First-principles data

## LiYSiO₄ (P2₁/c)
r²SCAN results
heat of formation: -3.3 eV per atom

## Li2ThP2 (P-3m1)
r2SCAN shifted to the HSE06 gap results
ordinary-ray index of refraction at a wavelength of 589 nm: 4.34
refractive index for 589 nm light polarised parallel to the c-axis: 3.84

## Ca₅Ag₂Bi₅ (C2/m)
r2SCAN+rVV10 results
DOS at the Fermi level (SOC included): 0.26 per eV per atom

## KTlBaF₆ (P3̄1c)
r²SCAN results
CBM effective mass: 0.96 mₑ

## MnZn₂Ga (I4/mmm)
r²SCAN results
intensity reflection coefficient at 450 nm: 63 %
intensity reflection coefficient at 550 nm: 61 %
intensity reflection coefficient at 633 nm: 51 %
intensity reflection coefficient at 650 nm: 50 %

## Y₃TaPt₁₂ (P4/mmm)
r²SCAN results
mean Bader atomic volume of yttrium: 12.2 Å^3
mean Bader atomic volume of tantalum: 11.7 Å^3
mean Bader atomic volume of platinum: 18.4 Å^3

## La₆CoNiAg₂ (R3̄)
r²SCAN results
Ag-site Vzz: -6.50 ×10²¹ V/m²
asymmetry parameter of the electric field gradient at Ag: 0.00

## MnPd₈Zn₂ (C2/m)
r²SCAN results
Mn-site Vzz: -0.71 ×10²¹ V/m²
asymmetry parameter of the electric field gradient at Mn: 0.58
abs(CQ) for Mn: 5.69 MHz
highest nuclear quadrupole resonance frequency of manganese: 1.61 MHz
Zn-site Vzz: -1.65 ×10²¹ V/m²
asymmetry parameter of the electric field gradient at Zn: 0.10

## Pd₅ZnSi (P4/mmm)
r²SCAN results
number of electrons in occupied 4d states per Pd atom: 9.4
Pd 4d-band center vs. EF (occupied states): -2.80 eV
number of electrons in occupied 3d states per Zn atom: 10
Zn 3d-band center vs. EF (occupied states): -6.91 eV
number of electrons in occupied 3p states per Si atom: 2.6
Si 3p-band center vs. EF (occupied states): -4.28 eV

## K₂Ni(NO₃)₄ (Cc)
r2SCAN+U shifted to the HSE06 gap results
n(589 nm) at 30° from the a axis: 1.58
589 nm refractive index for polarization 22° off the c-axis: 1.63
refractive index along the b axis at 589 nm: 1.63

## Fe₂Rh₄InAl (P4/mmm)
r²SCAN results
number of electrons in occupied 5p states per In atom: 2.3
In 5p-band center vs. EF (occupied states): -4.01 eV
number of electrons in occupied 3p states per Al atom: 2.2
Al 3p-band center vs. EF (occupied states): -4.16 eV

## CaSn₂Br₆ (C2/m)
r2SCAN+rVV10 results
theoretical lowest direct bandgap: 2.76 eV
theoretical band gap including spin-orbit coupling: 2.67 eV

## Ti₃Ni₂Pd₂As₄ (Pm)
HSE results
theoretical E_gap: 0.0 eV

## Sr₂Ni₄GeAs₃ (P4̄m2)
r²SCAN results
bulk modulus: 99 GPa

## LaRuGa₅ (P4/mmm)
r²SCAN results
number of electrons in occupied 4s states per Ga atom: 1.1
Ga 4s-band center vs. EF (occupied states): -6.07 eV
number of electrons in occupied 4p states per Ga atom: 1.8
Ga 4p-band center vs. EF (occupied states): -3.09 eV

## CrNiAs₂ (Pnnm)
HSE results
theoretical E_gap: 0.0 eV